Relaxed structures from a DFT study of Al(CH3CH(CH2)CH3)3 adsorbed on Al/Ni-terminated NiAl(110) precovered with 2.4 Me-amd per nm²

They can include metastable forms and reference structures, such as a clean host or a free molecule. Learned potentials proposed many of the starting structures, and made any amorphous part.

A slab (Al57C28H63N8Ni56), relaxed in rev-vdW-DF2 with the first 56 atoms held:
212
Lattice="14.112 0 0 -4.704 11.6418 0 0 0 30" pbc="T T F"
Ni 0 0 6
Ni 7.056 0 6
Al 4.704 0.832 6
Al 11.76 0.832 6
Ni 2.352 1.663 6
Ni 9.408 1.663 6
Al 0 2.495 6
Al 7.056 2.495 6
Ni 4.704 3.326 6
Ni 11.76 3.326 6
Al 2.352 4.158 6
Al 9.408 4.158 6
Ni 0 4.989 6
Ni 7.056 4.989 6
Al -2.352 5.821 6
Al 4.704 5.821 6
Ni 2.352 6.652 6
Ni 9.408 6.652 6
Al 0 7.484 6
Al 7.056 7.484 6
Ni -2.352 8.316 6
Ni 4.704 8.316 6
Al 2.352 9.147 6
Al 9.408 9.147 6
Ni 0 9.979 6
Ni 7.056 9.979 6
Al -2.352 10.81 6
Al 4.704 10.81 6
Ni 3.528 0 8.037
Ni 10.584 0 8.037
Al 1.176 0.832 8.037
Al 8.232 0.832 8.037
Ni 5.88 1.663 8.037
Ni 12.936 1.663 8.037
Al 3.528 2.495 8.037
Al 10.584 2.495 8.037
Ni 1.176 3.326 8.037
Ni 8.232 3.326 8.037
Al -1.176 4.158 8.037
Al 5.88 4.158 8.037
Ni 3.528 4.989 8.037
Ni 10.584 4.989 8.037
Al 1.176 5.821 8.037
Al 8.232 5.821 8.037
Ni -1.176 6.652 8.037
Ni 5.88 6.652 8.037
Al 3.528 7.484 8.037
Al 10.584 7.484 8.037
Ni 1.176 8.316 8.037
Ni 8.232 8.316 8.037
Al -1.176 9.147 8.037
Al 5.88 9.147 8.037
Ni -3.528 9.979 8.037
Ni 3.528 9.979 8.037
Al 1.176 10.81 8.037
Al 8.232 10.81 8.037
Ni 7.073 0.019 9.998
Al 11.767 0.832 10.014
Al 4.726 0.862 10.024
Ni 2.338 1.665 10.035
Ni 9.401 1.655 10.026
Al -0.009 2.498 10.043
Ni 4.71 3.335 10.015
Ni 11.73 3.321 10.008
Al 9.363 4.116 10.038
Al 2.341 4.162 10.013
Ni 7.065 4.973 10.018
Ni 9.414 6.616 10.033
Al 7.053 7.472 10.002
Al 9.396 9.135 10.037
Al -2.342 10.825 10.044
Al 4.725 10.812 10.04
Al 7.066 2.499 10.077
Ni 0.016 5.047 10.102
Al -2.352 5.822 10.052
Al 4.699 5.829 10.064
Ni -2.332 8.31 10.102
Al 2.346 9.13 10.068
Ni 0.006 9.968 10.079
Ni 7.065 9.973 10.12
Ni 9.404 11.639 10.146
Ni 2.339 6.662 10.202
Al 0.019 7.5 10.188
Ni 4.71 8.319 10.172
Ni 10.646 0.037 11.93
Ni 3.562 0.072 11.913
Ni 12.892 1.636 11.933
Ni 1.188 3.34 11.921
Ni 3.474 4.933 11.925
Ni 10.506 4.882 11.89
Ni 5.977 6.648 11.918
Ni 8.179 8.249 11.916
Ni -3.528 9.973 11.873
Ni 3.537 10.042 11.904
Ni 5.887 1.702 11.991
Ni -1.295 6.596 12.044
Al 1.199 10.904 12.048
Al 3.528 2.503 12.145
Ni 8.228 3.305 12.101
Al -1.179 4.08 12.067
Al 5.878 4.17 12.133
Al 8.252 0.849 12.184
Al 10.569 2.459 12.189
Al 8.229 5.784 12.182
Al 10.52 7.485 12.176
Ni 1.321 8.373 12.174
Al -1.151 9.213 12.208
Al 3.639 7.433 12.339
Al 5.872 9.188 12.33
Al 1.164 0.854 12.38
Al 1.132 5.822 12.4
Al 8.265 10.788 12.373
N -2.381 7.025 13.85
H 10.815 5.121 13.871
N 1.452 8.356 14.143
N -1.516 9.146 14.132
H 3.7 5.239 14.174
N 4.3 7.248 14.22
H 7.922 8.618 14.226
N 5.376 9.289 14.238
N 8.881 10.491 14.241
N 0.871 0.702 14.348
N 0.954 6.107 14.331
H 2.946 9.821 14.307
H -0.955 11.146 14.328
H 6.046 11.27 14.304
H 1.997 2.447 14.5
H 0.455 4.098 14.504
C 11.321 5.815 14.568
H 1.322 10.432 14.581
H 11.048 3.015 14.738
C -1.992 8.045 14.673
C 1.977 9.564 14.767
H 5.632 0.951 14.935
C 4.091 5.973 14.903
C 1.198 7.299 14.907
C 4.878 8.241 14.903
C 8.554 9.223 14.896
H 5.463 3.417 14.966
H -1.931 5.274 14.99
H 8.614 5.643 14.982
C -1.246 10.302 14.976
C 5.596 10.524 14.98
C -4.496 11.362 14.955
H 6.941 5.222 15.15
H 9.46 8.626 15.091
C 1.596 1.668 15.165
Al 8.465 3.101 15.212
C 0.733 4.934 15.164
H 5.034 5.572 15.298
H 4.647 10.954 15.347
H 10.594 6.03 15.362
H -2.132 10.609 15.546
H 3.993 2.668 15.613
C 7.93 5.035 15.606
H 2.45 1.205 15.686
C 10.439 2.922 15.658
H 1.641 4.63 15.719
H 3.361 6.038 15.724
H -0.427 10.107 15.681
C 5.067 2.814 15.796
H 8.015 9.354 15.849
H 6.267 10.393 15.845
H 7.822 0.69 15.892
H 11.426 1.021 15.914
C 5.814 1.487 15.889
H 0.954 2.162 15.91
H -0.085 5.061 15.893
H 2.122 9.484 15.855
C 7.329 1.67 16.039
H -1.018 2.827 16.204
H 10.573 3.901 16.156
C -2.15 7.903 16.166
C 1.203 7.422 16.42
H 10.899 7.84 16.449
C 4.979 8.22 16.409
C 11.16 1.887 16.547
H -1.682 6.973 16.518
C -4.438 11.18 16.457
H 5.175 3.39 16.726
H 6.032 8.296 16.725
H -1.703 8.741 16.707
H -4.022 10.195 16.714
H 4.561 7.312 16.85
H 2.229 7.492 16.813
H 0.671 8.323 16.75
H 4.454 9.091 16.832
H 0.733 6.559 16.9
H 7.804 6.753 16.912
H 8.657 11.214 16.876
H 0.867 0.303 16.954
H 4.165 0.489 16.968
C 7.923 5.653 17.032
C 5.252 0.659 17.054
H 7.532 1.923 17.107
C 12.473 2.503 17.053
H 1.047 11.321 17.132
H 10.11 5.772 17.297
H 9.457 0.819 17.425
H 5.782 5.354 17.402
C 10.353 1.369 17.74
H 13.059 1.804 17.672
H 12.258 3.393 17.67
C 9.211 5.442 17.837
C 6.75 5.179 17.893
H 5.427 1.191 18.005
H 6.829 4.099 18.1
H 9.349 4.377 18.084
H 10.964 0.696 18.365
H 10.024 2.201 18.386
H 9.167 6 18.786
H 6.738 5.705 18.861

A slab (Al57C28H63N8Ni56), relaxed in rev-vdW-DF2 with the first 56 atoms held:
212
Lattice="14.112 0 0 -4.704 11.6418 0 0 0 30" pbc="T T F"
Ni 0 0 6
Ni 7.056 0 6
Al 4.704 0.832 6
Al 11.76 0.832 6
Ni 2.352 1.663 6
Ni 9.408 1.663 6
Al 0 2.495 6
Al 7.056 2.495 6
Ni 4.704 3.326 6
Ni 11.76 3.326 6
Al 2.352 4.158 6
Al 9.408 4.158 6
Ni 0 4.989 6
Ni 7.056 4.989 6
Al -2.352 5.821 6
Al 4.704 5.821 6
Ni 2.352 6.652 6
Ni 9.408 6.652 6
Al 0 7.484 6
Al 7.056 7.484 6
Ni -2.352 8.316 6
Ni 4.704 8.316 6
Al 2.352 9.147 6
Al 9.408 9.147 6
Ni 0 9.979 6
Ni 7.056 9.979 6
Al -2.352 10.81 6
Al 4.704 10.81 6
Ni 3.528 0 8.037
Ni 10.584 0 8.037
Al 1.176 0.832 8.037
Al 8.232 0.832 8.037
Ni 5.88 1.663 8.037
Ni 12.936 1.663 8.037
Al 3.528 2.495 8.037
Al 10.584 2.495 8.037
Ni 1.176 3.326 8.037
Ni 8.232 3.326 8.037
Al -1.176 4.158 8.037
Al 5.88 4.158 8.037
Ni 3.528 4.989 8.037
Ni 10.584 4.989 8.037
Al 1.176 5.821 8.037
Al 8.232 5.821 8.037
Ni -1.176 6.652 8.037
Ni 5.88 6.652 8.037
Al 3.528 7.484 8.037
Al 10.584 7.484 8.037
Ni 1.176 8.316 8.037
Ni 8.232 8.316 8.037
Al -1.176 9.147 8.037
Al 5.88 9.147 8.037
Ni -3.528 9.979 8.037
Ni 3.528 9.979 8.037
Al 1.176 10.81 8.037
Al 8.232 10.81 8.037
Al 11.768 0.845 10.029
Ni 2.352 1.651 10.015
Ni 9.38 1.66 10.041
Ni 4.707 3.332 10.013
Ni 11.793 3.332 10.036
Al 9.408 4.15 10.038
Al -2.351 5.817 10.048
Al 4.695 5.813 10.03
Al 0.003 7.49 10.02
Al 7.051 7.479 10.046
Ni -2.365 8.31 10.028
Ni 4.718 8.317 10.025
Al 2.343 9.132 10.017
Al 9.414 9.147 10.048
Al -2.34 10.813 10.032
Al 4.702 10.813 10.05
Al 4.701 0.833 10.055
Al 0.004 2.491 10.055
Al 7.056 2.497 10.056
Al 2.355 4.15 10.055
Ni 7.074 5.003 10.063
Ni 2.324 6.624 10.052
Ni 9.408 6.636 10.143
Ni 0.025 9.998 10.055
Ni 7.059 9.993 10.137
Ni 9.395 11.624 10.06
Ni 0.008 4.986 10.166
Ni 2.342 11.64 10.163
Ni 10.592 0.047 11.899
Ni 5.862 1.677 11.937
Ni 1.197 3.304 11.942
Ni 10.598 4.956 11.918
Ni 5.859 6.633 11.925
Ni -1.161 6.68 11.892
Ni 1.171 8.305 11.923
Ni 8.229 8.308 11.889
Ni 3.5 9.936 11.881
Ni -3.504 9.99 11.927
Ni 12.936 1.651 11.956
Ni 8.24 3.343 11.957
Ni 3.537 4.981 11.955
Ni -1.177 11.639 11.963
Al 1.18 0.837 12.143
Al 10.59 2.505 12.108
Al 5.878 4.142 12.149
Al 3.52 7.467 12.092
Al -1.173 9.155 12.107
Al 3.533 2.491 12.17
Al 5.858 9.147 12.332
Al 8.227 0.827 12.396
Al -1.154 4.16 12.447
Al 1.179 5.81 12.436
Al 8.243 5.824 12.426
Al 10.593 7.476 12.369
Al 1.184 10.81 12.429
Al 8.216 10.802 12.393
N 10.466 7.208 14.327
N 5.937 9.439 14.284
N 8.081 10.354 14.32
N 8.087 0.605 14.357
N -0.969 4.381 14.414
N 0.958 5.702 14.399
N 8.344 6.237 14.367
H -1.577 7.49 14.411
H 3.867 9.141 14.352
N 1.455 10.926 14.388
H -4.056 11.034 14.449
H 10.036 1.333 14.499
H 6.392 5.491 14.483
H 11.674 2.91 14.57
H 2.869 6.533 14.555
H 0.072 9.373 14.553
H 1.896 2.602 14.897
C 7.093 0.001 15.023
C 9.397 6.766 15.003
C 4.729 9.112 15.04
C 7.014 9.856 14.958
C 9.145 1.242 15.139
C -0.051 5.117 15.055
C -2.448 7.57 15.084
C 9.258 10.68 15.119
C 12.141 3.674 15.209
C 7.178 5.853 15.162
C 1.975 6.402 15.183
C 0.488 10.175 15.184
H 8.87 2.259 15.479
H 4.439 2.426 15.542
H 1.644 7.407 15.506
H 4.77 8.098 15.481
H -2.483 8.61 15.46
H -0.359 10.801 15.518
H 11.332 4.338 15.567
H 9.661 9.797 15.644
H 6.745 6.708 15.711
H 4.531 9.841 15.841
H 1.799 1.113 15.856
C 1.734 2.213 15.916
H 7.405 5.044 15.879
H -2.27 6.893 15.932
H 9.056 11.477 15.857
H 9.442 0.641 16.015
H 12.582 3.143 16.07
H 2.289 5.827 16.07
H 0.948 9.688 16.061
H 0.702 2.473 16.205
C 7.039 0.142 16.529
C 9.396 6.842 16.516
C 7.024 9.789 16.468
C 4.153 2.213 16.586
C -0.145 5.317 16.555
H 4.171 1.119 16.717
H 7.353 1.149 16.833
H 2.809 3.855 16.782
H 0.095 6.357 16.816
H 8.021 9.54 16.848
C 2.762 2.755 16.912
H -1.145 5.092 16.938
H 9.791 5.906 16.948
H 8.383 6.976 16.912
H 10.021 7.666 16.881
H 6.317 9.048 16.855
H 6.756 10.771 16.897
H 1.324 11.621 16.909
H -1.941 10.892 17.012
H 3.004 11.062 17.028
H 0.573 4.674 17.088
H 4.919 2.646 17.25
H -3.412 10.127 17.589
H -1.261 8.798 17.945
C -2.471 10.596 17.936
H 13.263 0.947 18.037
C 2.351 2.449 18.363
H 1.486 3.085 18.643
H 0.195 10.748 18.614
C -1.63 9.54 18.683
H 11.654 1.151 18.754
Al 1.758 0.633 18.899
C 12.732 1.26 18.958
H 12.941 2.33 19.112
H 3.155 2.765 19.06
H 8.768 10.196 19.066
H -3.325 8.283 19.255
C -0.403 10.177 19.34
C -2.456 8.775 19.72
H 7.118 10.407 19.698
H 0.254 9.423 19.802
C 8.183 10.578 19.918
H -0.71 10.875 20.143
C 13.175 0.419 20.161
H -1.852 7.999 20.215
C 0.554 0.662 20.489
H -2.839 9.453 20.5
H 8.451 9.973 20.798
H 0.661 1.671 20.93
H 12.56 0.735 21.026
H -3.83 11.597 21.274

A slab (Al57C28H63N8Ni56), relaxed in rev-vdW-DF2 with the first 56 atoms held:
212
Lattice="14.112 0 0 -4.704 11.6418 0 0 0 30" pbc="T T F"
Ni 0 0 6
Ni 7.056 0 6
Al 4.704 0.832 6
Al 11.76 0.832 6
Ni 2.352 1.663 6
Ni 9.408 1.663 6
Al 0 2.495 6
Al 7.056 2.495 6
Ni 4.704 3.326 6
Ni 11.76 3.326 6
Al 2.352 4.158 6
Al 9.408 4.158 6
Ni 0 4.989 6
Ni 7.056 4.989 6
Al -2.352 5.821 6
Al 4.704 5.821 6
Ni 2.352 6.652 6
Ni 9.408 6.652 6
Al 0 7.484 6
Al 7.056 7.484 6
Ni -2.352 8.316 6
Ni 4.704 8.316 6
Al 2.352 9.147 6
Al 9.408 9.147 6
Ni 0 9.979 6
Ni 7.056 9.979 6
Al -2.352 10.81 6
Al 4.704 10.81 6
Ni 3.528 0 8.037
Ni 10.584 0 8.037
Al 1.176 0.832 8.037
Al 8.232 0.832 8.037
Ni 5.88 1.663 8.037
Ni 12.936 1.663 8.037
Al 3.528 2.495 8.037
Al 10.584 2.495 8.037
Ni 1.176 3.326 8.037
Ni 8.232 3.326 8.037
Al -1.176 4.158 8.037
Al 5.88 4.158 8.037
Ni 3.528 4.989 8.037
Ni 10.584 4.989 8.037
Al 1.176 5.821 8.037
Al 8.232 5.821 8.037
Ni -1.176 6.652 8.037
Ni 5.88 6.652 8.037
Al 3.528 7.484 8.037
Al 10.584 7.484 8.037
Ni 1.176 8.316 8.037
Ni 8.232 8.316 8.037
Al -1.176 9.147 8.037
Al 5.88 9.147 8.037
Ni -3.528 9.979 8.037
Ni 3.528 9.979 8.037
Al 1.176 10.81 8.037
Al 8.232 10.81 8.037
Ni 7.075 0.017 9.993
Al 11.763 0.83 10.009
Al 4.733 0.862 10.015
Ni 9.403 1.648 10.028
Ni 2.353 1.667 10.039
Al 0.001 2.512 10.036
Ni 4.716 3.335 10.011
Ni 11.729 3.32 10.011
Al 9.367 4.112 10.039
Al 2.356 4.174 10.008
Ni 7.071 4.96 10.02
Ni 9.409 6.617 10.037
Al 7.044 7.455 9.994
Al 4.719 10.804 10.028
Ni 0.002 0.008 10.13
Al 7.073 2.496 10.081
Ni 0.024 5.063 10.091
Al -2.353 5.825 10.053
Al 4.703 5.825 10.06
Al 2.34 9.132 10.066
Al 9.4 9.145 10.05
Ni -0.009 9.976 10.084
Ni 7.053 9.953 10.106
Al -2.371 10.812 10.115
Ni 2.346 6.673 10.202
Al 0.016 7.512 10.179
Ni -2.349 8.329 10.152
Ni 4.704 8.31 10.174
Ni 10.615 0.027 11.917
Ni 3.62 0.091 11.918
Ni 12.894 1.66 11.915
Ni 1.212 3.385 11.907
Ni 10.506 4.865 11.9
Ni 3.492 4.955 11.931
Ni 5.97 6.63 11.926
Ni 8.157 8.201 11.897
Ni 3.546 10.029 11.899
Ni 5.896 1.699 11.99
Al -1.162 4.095 12.046
Ni -1.273 6.614 12.033
Ni -3.634 9.939 12.008
Al 1.216 10.895 12.046
Al 3.555 2.527 12.144
Ni 8.243 3.285 12.121
Al 5.882 4.163 12.143
Al 8.247 0.836 12.188
Al 1.216 0.901 12.248
Al 10.574 2.447 12.197
Al 8.228 5.755 12.187
Al 10.541 7.426 12.171
Ni 1.327 8.365 12.171
Al -1.165 9.221 12.223
Al 8.21 10.843 12.216
Al 5.875 9.167 12.332
Al 1.147 5.838 12.415
Al 3.651 7.43 12.382
H 10.777 5.12 13.946
N -2.305 6.966 13.867
H 8.255 8.506 13.934
N 9.26 10.368 13.921
N 1.421 8.374 14.141
N -1.525 9.121 14.15
N 0.99 0.721 14.206
N 5.431 9.305 14.25
H 3.777 5.27 14.277
N 0.971 6.12 14.348
N 4.296 7.298 14.272
H -1.049 11.144 14.338
H 6.223 11.241 14.259
H 2.908 9.845 14.371
H 2.004 2.521 14.452
H 0.481 4.115 14.523
C 11.516 5.693 14.541
H 1.267 10.464 14.472
H -1.691 5.074 14.625
C 8.785 9.178 14.636
C -1.956 7.998 14.69
C -4.344 11.338 14.738
C 1.9 9.604 14.752
H 5.522 0.96 14.924
C 1.188 7.321 14.916
C 4.832 8.332 14.937
C 5.702 10.553 14.946
Al 8.565 2.93 15.029
H 5.439 3.422 15.037
H 7.109 5.031 15.04
C 4.105 6.04 14.997
C -1.288 10.287 14.992
H 10.842 1.536 15.112
C 1.54 1.748 15.08
H 9.62 8.602 15.063
H 11.141 3.25 15.19
C 0.778 4.944 15.182
H 4.777 11.06 15.269
H 5.048 5.693 15.446
H 8.073 9.423 15.435
H 11.078 5.817 15.536
H 9.194 6.364 15.523
H 7.762 0.516 15.644
C 10.472 2.464 15.584
H -2.169 10.556 15.589
H 2.321 1.334 15.74
H 0.766 2.23 15.698
H 1.705 4.638 15.703
H -0.445 10.13 15.677
C 7.857 4.682 15.778
H 3.339 6.1 15.784
H 6.959 7.268 15.829
H 1.939 9.575 15.849
H 6.334 10.404 15.836
C 5.832 1.449 15.869
C 7.368 1.527 15.868
H 4.042 2.698 15.859
C 5.137 2.81 15.898
H -0.017 5.061 15.938
C -2.119 7.865 16.185
C 9.563 11.228 16.229
C 8.575 5.923 16.326
C 1.183 7.456 16.427
C 4.714 8.463 16.438
H 10.937 7.718 16.455
H 8.49 11.333 16.461
H 7.253 4.289 16.621
H -1.577 6.989 16.564
H 9.876 10.246 16.61
C 7.539 6.975 16.715
H -1.752 8.748 16.715
H 3.971 9.244 16.67
H 0.694 0.359 16.783
H 5.381 3.364 16.819
H 2.201 7.587 16.82
H 0.602 8.329 16.75
H 7.689 1.725 16.918
H 0.761 6.573 16.915
H 4.404 7.527 16.912
H 5.656 8.781 16.899
H 12.85 2.254 17.029
H 4.233 0.49 17.05
C 5.331 0.614 17.058
C 10.681 2.369 17.12
H 1.089 11.257 17.082
H 12.24 3.91 17.21
H 7.998 7.881 17.151
H 11.258 0.279 17.322
H 10.319 4.998 17.293
H 9.499 0.541 17.391
C 12.077 2.866 17.523
C 9.453 5.623 17.541
H 6.84 6.561 17.462
H 9.945 3.015 17.632
C 10.471 0.961 17.683
H 5.598 1.118 18.003
H 9.824 6.549 18.013
H 8.865 5.084 18.304
H 12.238 2.809 18.614
H 10.522 0.968 18.784

A slab (Al57C28H63N8Ni56), relaxed in rev-vdW-DF2 with the first 56 atoms held:
212
Lattice="14.112 0 0 -4.704 11.6418 0 0 0 30" pbc="T T F"
Ni 0 0 6
Ni 7.056 0 6
Al 4.704 0.832 6
Al 11.76 0.832 6
Ni 2.352 1.663 6
Ni 9.408 1.663 6
Al 0 2.495 6
Al 7.056 2.495 6
Ni 4.704 3.326 6
Ni 11.76 3.326 6
Al 2.352 4.158 6
Al 9.408 4.158 6
Ni 0 4.989 6
Ni 7.056 4.989 6
Al -2.352 5.821 6
Al 4.704 5.821 6
Ni 2.352 6.652 6
Ni 9.408 6.652 6
Al 0 7.484 6
Al 7.056 7.484 6
Ni -2.352 8.316 6
Ni 4.704 8.316 6
Al 2.352 9.147 6
Al 9.408 9.147 6
Ni 0 9.979 6
Ni 7.056 9.979 6
Al -2.352 10.81 6
Al 4.704 10.81 6
Ni 3.528 0 8.037
Ni 10.584 0 8.037
Al 1.176 0.832 8.037
Al 8.232 0.832 8.037
Ni 5.88 1.663 8.037
Ni 12.936 1.663 8.037
Al 3.528 2.495 8.037
Al 10.584 2.495 8.037
Ni 1.176 3.326 8.037
Ni 8.232 3.326 8.037
Al -1.176 4.158 8.037
Al 5.88 4.158 8.037
Ni 3.528 4.989 8.037
Ni 10.584 4.989 8.037
Al 1.176 5.821 8.037
Al 8.232 5.821 8.037
Ni -1.176 6.652 8.037
Ni 5.88 6.652 8.037
Al 3.528 7.484 8.037
Al 10.584 7.484 8.037
Ni 1.176 8.316 8.037
Ni 8.232 8.316 8.037
Al -1.176 9.147 8.037
Al 5.88 9.147 8.037
Ni -3.528 9.979 8.037
Ni 3.528 9.979 8.037
Al 1.176 10.81 8.037
Al 8.232 10.81 8.037
Ni 14.089 0.003 10.025
Al 4.715 0.832 10.023
Al 0.006 2.5 10.017
Ni 11.742 3.317 10.048
Al 9.408 4.163 10.015
Ni 0 4.99 10.007
Ni 7.031 4.975 10.028
Al 4.695 5.817 10.036
Ni 2.346 6.669 10.016
Ni 9.433 6.655 10.03
Al 0 7.491 10.05
Al 9.409 9.146 10.033
Al 4.7 10.799 10.039
Ni 2.379 11.632 10.033
Al 11.763 0.832 10.052
Ni 2.377 1.689 10.053
Ni 9.411 1.665 10.135
Al 7.052 2.489 10.051
Al 2.356 4.165 10.064
Al -2.343 5.832 10.051
Al 7.051 7.471 10.052
Ni 4.722 8.316 10.062
Al 2.34 9.142 10.05
Ni -0.028 9.972 10.061
Ni 7.058 9.958 10.14
Al -2.353 10.819 10.051
Ni 4.704 3.325 10.188
Ni -2.35 8.328 10.18
Ni 3.561 0.041 11.924
Ni 5.895 1.617 11.921
Ni 12.958 1.695 11.918
Ni 1.143 3.318 11.937
Ni 8.248 3.355 11.893
Ni 3.532 5.032 11.947
Ni 10.57 4.974 11.913
Ni 5.851 6.619 11.944
Ni -1.144 6.655 11.944
Ni 8.271 8.296 11.911
Ni -3.581 9.995 11.913
Ni 3.544 9.963 11.939
Ni 5.871 11.618 11.89
Ni 1.143 8.313 11.981
Al 1.185 0.822 12.095
Al -1.176 4.178 12.135
Al 8.217 5.828 12.109
Al 3.505 7.491 12.15
Al 1.189 10.795 12.116
Al 1.179 5.812 12.162
Al 8.242 0.842 12.406
Al 3.523 2.513 12.395
Al 10.585 2.494 12.401
Al 5.886 4.141 12.415
Al 10.592 7.463 12.403
Al 5.897 9.132 12.426
Al -1.205 9.163 12.431
Al 8.215 10.823 12.392
N 3.648 2.811 14.341
N 5.814 3.667 14.34
N -1.726 9.3 14.349
N 8.588 0.834 14.362
N 10.4 2.311 14.363
H 1.599 2.41 14.39
H 7.872 4.04 14.396
N 10.836 7.56 14.364
N 6.295 9.114 14.375
N 7.956 10.753 14.353
H -0.475 10.979 14.422
H 13.689 0.921 14.488
H 9.841 5.731 14.483
H 4.796 7.657 14.54
H 11.648 3.978 14.56
H 2.14 11.336 14.553
C 9.584 1.461 15
C 4.749 3.194 14.998
C -2.58 8.502 15.008
C 7.215 9.852 15.01
C 13.478 0.045 15.124
C 2.433 2.527 15.101
C 7.037 3.912 15.104
C 10.098 6.571 15.148
H 2.414 7.652 15.076
C -1.117 10.396 15.1
C 3.03 11.588 15.148
C 11.295 3.136 15.176
H 0.534 5.936 15.181
C 5.587 8.103 15.158
H -0.012 7.617 15.251
H 3.529 10.632 15.393
H -4.364 11.252 15.419
H 12.19 2.589 15.523
H 9.148 6.973 15.55
H 6.247 7.27 15.467
H -1.871 11.098 15.497
H 2.504 1.598 15.695
H 6.965 4.832 15.716
H 2.975 5.398 15.746
H 7.298 3.068 15.762
H 2.16 3.358 15.768
C 0.567 6.854 15.792
H -0.499 10.033 15.941
H 12.964 0.41 16.028
H 10.698 6.163 15.977
C 2.006 7.306 16.048
H 7.383 0.418 16.082
H 10.78 3.566 16.052
H 5.112 8.53 16.058
C 9.796 1.195 16.475
C 4.832 3.053 16.501
C -2.747 8.691 16.498
C 7.433 9.627 16.491
C 2.863 6.13 16.567
H 1.482 9.356 16.591
H 9.562 0.152 16.719
H 0.043 6.637 16.745
H 7.47 8.55 16.706
H -2.905 9.754 16.733
H 10.831 1.393 16.772
H 5.502 2.213 16.756
H 3.884 6.487 16.799
H 8.367 10.075 16.842
H 10.519 8.126 16.898
H 3.859 2.846 16.955
H 0.293 3.745 17.046
H 5.256 3.956 16.962
H -1.836 8.379 17.035
C 2.033 8.498 17.007
H 9.144 1.832 17.098
H 6.606 10.043 17.09
H 3.064 8.828 17.213
H -1.756 4.961 17.915
H 1.568 8.245 17.979
H 12.469 2.349 18.07
H 1.332 2.844 18.143
C 0.748 3.785 18.056
Al 2.04 5.29 18.166
H 4.955 5.429 18.791
C -1.309 4.974 18.924
H -0.771 5.931 19.036
C 12.935 2.468 19.063
C -0.375 3.773 19.11
H -0.527 1.596 19.232
H 3.798 7.571 19.327
H 11.983 4.968 19.659
H 12.133 2.449 19.819
C 5.011 5.868 19.8
H 5.96 6.424 19.867
C 2.492 5.974 19.972
H 0.079 3.852 20.116
C 3.806 6.767 20.089
H 1.645 6.614 20.297
H 5.056 5.038 20.525
H 2.504 5.142 20.705
C 3.956 7.434 21.46
H 4.888 8.018 21.53
H 3.114 8.112 21.665
H 3.974 6.673 22.258
